4H-silicon carbide, nickel interstitial defect by r2SCAN with HSE06 band edges (remark: further charges may be stable) => number of unpaired electrons (q = +2) 2, number of unpaired electrons (q = +1) 1, number of unpaired electrons (q = 0) 0.00
triclinic ordered In0.5Ga1.5O3 (#2), indium vacancy by r2SCAN with HSE06 band edges => number of unpaired electrons (q = -2) 1, number of unpaired electrons (q = -3) 0.00
cubic calcium tin fluoride (CaSnF6) (#225), fluorine vacancy by r2SCAN with HSE06 band edges => number of unpaired electrons (q = +1) 0.00, number of unpaired electrons (q = 0) 1, number of unpaired electrons (q = -1) 0.00
orthorhombic calcium silver bismuth sulfide (Ca2AgBiS4) (#42), substitutional vanadium on the calcium site by r2SCAN with HSE06 band edges => number of unpaired electrons (q = +2) 1, number of unpaired electrons (q = +1) 2, number of unpaired electrons (q = 0) 3
monoclinic magnesium tantalum nitride (Mg2TaN3) (#12), interstitial nitrogen by r2SCAN with HSE06 band edges => number of unpaired electrons (q = +5) 0.00, number of unpaired electrons (q = +3) 0.00, number of unpaired electrons (q = +2) 1, number of unpaired electrons (q = +1) 2, number of unpaired electrons (q = -1) 0.00
triclinic yttrium bismuth oxide (Y3BiO7) (#2), substitutional nitrogen on the oxygen site, Wyckoff position 2i (0.3, 0.07, 0.51) by r2SCAN with HSE06 band edges => number of unpaired electrons (q = +3) 0.00, number of unpaired electrons (q = +1) 0.00, number of unpaired electrons (q = 0) 1, number of unpaired electrons (q = -1) 0.00
cristobalite-type boron arsenate, substitutional beryllium on the boron site by r2SCAN with HSE06 band edges (remark: further charges may be stable) => number of unpaired electrons (q = 0) 1, number of unpaired electrons (q = -1) 0.00
tetragonal sodium zinc phosphide (NaZnP) (#129), interstitial zinc by r2SCAN with HSE06 band edges (remark: further charges may be stable) => number of unpaired electrons (q = +2) 0.00, number of unpaired electrons (q = +1) 1, number of unpaired electrons (q = 0) 0.00, number of unpaired electrons (q = -2) 0.00
β-strontium cyanamide (#166), nitrogen vacancy by r2SCAN with HSE06 band edges => number of unpaired electrons (q = +1) 0.00, number of unpaired electrons (q = 0) 1, number of unpaired electrons (q = -1) 2
wurtzite-stannite CZTS, tin-on-zinc antisite by r2SCAN with HSE06 band edges (remark: further charges may be stable) => number of unpaired electrons (q = +2) 0.00, number of unpaired electrons (q = +1) 1, number of unpaired electrons (q = 0) 0.00
monoclinic Ga4SiO8 (#12), substitutional tin on the gallium site, Wyckoff position 4i (0.24, 0, 0.64) by r2SCAN with HSE06 band edges (remark: further charges may be stable) => number of unpaired electrons (q = +1) 0.00, number of unpaired electrons (q = 0) 1
triclinic YPSe3S (#2), substitutional magnesium on the yttrium site by r2SCAN+rVV10 with HSE06 band edges (remark: further charges may be stable) => number of unpaired electrons (q = 0) 1, number of unpaired electrons (q = -1) 0.00